We ran HSE06 on CaAl2O4 (space group P21/c) and found that its static εr is 10.3.
When As2F18Na3Sb (space group R-3) is calculated with r2SCAN, the static εr is 3.9.
We ran r²SCAN+rVV10 on K4Po3 (space group P63/mmc) and found that its static εr is 8.3.
We ran r2SCAN on ScGaO3 (space group R3m) and found that its static εr is 17.0.
When wurtzite magnesium selenide is calculated with r²SCAN+rVV10, the static εr is 6.7.
When GeK4P4S12 (space group C2/c) is calculated with r²SCAN+rVV10, the static εr is 6.9.
We ran r²SCAN+rVV10 on KAgTe (space group P4/nmm) and found that its static εr is 10.7.
When Pb2SeI2 (space group R-3m) is calculated with r²SCAN+rVV10, the static εr is 35.0.
We ran HSE06 on BeLiP (space group P63/mmc) and found that its static εr is 17.9.
We ran r²SCAN+rVV10 on Cl3RbSr (space group Pnma) and found that its static εr is 6.5.
When Be6F30GeK8Li6 (space group P3) is calculated with r²SCAN+rVV10, the static εr is 4.3.
When O6Sc2W (space group P-31m) is calculated with r2SCAN, the static εr is 67.4.
When Na3Ge2Cl7 (space group P1) is calculated with r²SCAN+rVV10, the static εr is 10.3.
We ran r2SCAN on TlC4N3 (space group P-1) and found that its static εr is 7.4.
We ran r2SCAN on orthorhombic BiBO and found that its static εr is 20.1. As measured, BiB3O6 (α, C2) has a static permittivity of 13.8 (single crystal, 298 K, eps33 component, constant stress, impedance method).
We ran r2SCAN on LiTmO2 (lithium thulium oxide) (space group Pnma) and found that its static εr is 13.5.
When LuPaO4 (space group P4/mmm) is calculated with r2SCAN, the static εr is 22.6.
We ran r2SCAN on CdNaP (space group P4/nmm) and found that its static εr is 20.9.
When C2Cl2O4Pb2 (space group C2/m) is calculated with r2SCAN, the static εr is 31.6.
We ran r2SCAN on LiLuO2 (space group I41/amd) and found that its static εr is 22.8.
We ran r²SCAN+rVV10 on I2Mg9Se8 (space group R-3m) and found that its static εr is 13.8.
When Ba3Ga3NbSi2O14 (space group P321) is calculated with r2SCAN, the static εr is 12.6.
When AlKO6Si2 (space group P21) is calculated with PBEsol, the static εr is 5.8. Experiment gives AlKO6Si2 (leucite, I41/a) a static permittivity of 7.13 (above 1 MHz).
When ClCsF (space group I4/mmm) is calculated with HSE06, the static εr is 11.3.